DFT results

Task: estimate the HSE06 result for intermetallic Sc₄Au₃In in R3̄m (at 4.5 GPa).
Answer: mean atomic volume 19.4 Å³/atom

Q: What does SevenNet-l3i5 (machine-learned potential) give for L21 Fe2MnGa in Fm-3m (remark: not the ground state)?
A: The mean atomic volume is 11.7 Å³/atom.